Simulation summary

When Ge on Al's site next to Hf on Al's site in wurtzite AlN [P63mc] (charge -1, spin 1/2, about Cs symmetry, nucleus: Al with 4 N at 1.88 to 1.90 Å, 5.3 Å from the atom with the most spin, mean of 2 alike) is calculated with PBEsol on HSE06 geometries, the aluminum-27 nuclear quadrupole coupling eQV_zz/h is 1.50 MHz and the spin density integrated over the atom's Voronoi cell is 0.004 electrons.